Calculated properties

According to TPSS, VTaC₂ (#166) has a density of states within about 0.2 eV of the Fermi level of 0.407 states/eV per atom and a mean Fermi velocity of 4.966 10⁵ m/s.
According to GLLB-SC, SnF₂Br₂ (#65) (biaxial ε_∥ = +2.4%, (010) plane) has a calculated smallest direct gap of 3.274 eV.